{"formula": "chalcopyrite copper aluminum diselenide", "xc": "r²SCAN", "lattice thermal conductivity in its best direction at 300 K by the Boltzmann equation in r2SCAN [W/(m K)]": 6.04}
{"formula": "SnBeAg2S4", "sg": "I-42m, no. 121", "xc": "r²SCAN", "lattice thermal conductivity in its best direction at 300 K by the Boltzmann equation in r2SCAN [W/(m K)]": 1.30}
{"formula": "Ga2Cu2Se3S", "sg": "C2, no. 5", "xc": "r²SCAN", "lattice thermal conductivity in its best direction at 300 K by the Boltzmann equation in r2SCAN [W/(m K)]": 7.50}
{"formula": "BaInAlTe4", "sg": "P4/nbm", "xc": "r²SCAN", "lattice thermal conductivity in its best direction at 300 K by the Boltzmann equation in r2SCAN [W/(m K)]": 2.17}
{"formula": "Sn3In4O12", "sg": "P-1, no. 2", "xc": "r²SCAN", "lattice thermal conductivity in its best direction at 300 K by the Boltzmann equation in r2SCAN [W/(m K)]": 4.73}
{"formula": "InAl2P3", "sg": "Cc", "xc": "r2SCAN+rVV10", "lattice thermal conductivity in its best direction at 300 K by the Boltzmann equation in r2SCAN [W/(m K)]": 26.85}
{"formula": "SrCa4O5", "sg": "C2/m", "xc": "r²SCAN", "lattice thermal conductivity in its best direction at 300 K by the Boltzmann equation in r2SCAN [W/(m K)]": 9.58}
{"formula": "lithium zinc thiophosphate (LiZnPS4)", "sg": "I-4, no. 82", "xc": "r2SCAN+rVV10", "lattice thermal conductivity in its best direction at 300 K by the Boltzmann equation in r2SCAN [W/(m K)]": 5.74}